Simulation summary

1. Cs<sub>3</sub>NdAc<sub>2</sub>Te<sub>6</sub> in C2/m: r2SCAN+rVV10 shifted to the HSE06 gap refractive index at 589 nm (perpendicular to the ab plane) 2.48, refractive index at 589 nm (along b) 2.65, refractive index at 589 nm (along a) 2.65
2. Sr<sub>3</sub>NbN<sub>3</sub> in P6<sub>3</sub>/m: r2SCAN shifted to the HSE06 gap refractive index at 589 nm (across c) 2.60, refractive index at 589 nm (along c) 2.12
3. Ba<sub>2</sub>Mg<sub>2</sub>CuP<sub>3</sub> in P6<sub>3</sub>/mmc: r2SCAN shifted to the HSE06 gap refractive index at 589 nm (across c) 3.81, refractive index at 589 nm (along c) 3.38
4. Na2CoHfF8 in Cmmm: r2SCAN+U shifted to the HSE06 gap refractive index at 589 nm (along a) 1.46, refractive index at 589 nm (along b) 1.43, refractive index at 589 nm (along c) 1.46